Simulation summary

[TASK] CSi4 (I-4m2): D(E) averaged from about 0.2 eV below to about 0.2 eV above EF = 0.051 states/eV per atom